Simulation summary

When PtTaSe4 (P-3m1, #164) (2/2 SL) is calculated with r2SCAN+D3(BJ), the theoretical band gap is 0.00 eV. When CuCo5 (P-6m2, #187) is calculated with DFT-PBEsol, the lattice constant a is 2.459 Å, the lattice constant c is 12.03 Å, the density is 9.441 g/cm³, the mean distance to the nearest neighbour is 2.418 Å and the mean distance from Cu to its 12 nearest neighbours is 2.494 Å. When NiPtO4 (P-3m1) (2 + 2 superlattice) is calculated with HISS+SOC, the hole mass (harmonic mean over directions) is 2.155 m_e. We ran DFT (LDA) on PbSnTe2 (P-6m2, #187) (4/4 SL) and found that its density of states within about 0.4 eV of the Fermi level is 0.159 states/eV per atom. We ran hybrid DFT (HSE06) on Mg2LiY (P4/mmm) (1 + 1 superlattice) and found that its elastic Debye temperature is 311.2 K. When PdTmSb (F-43m, #216) is calculated with HSE12 (remark: doubtful: the cells may be in different spin or electronic states, so their differences needn't come from the stated change), the volume is 23.3 Å³ per atom. We ran DFT-PBEsol on PbPt2Y (P63/mmc, #194) and found that its density of states within about 0.4 eV of the Fermi level is 0.479 states/eV per atom. We ran DFT (LDA) on an atomically thin sheet of Ni2AsSe2 (2L, θ = 180°, Se atop Se) and found that its density of states within about 0.2 eV of the Fermi level is 0.550 states/eV per atom.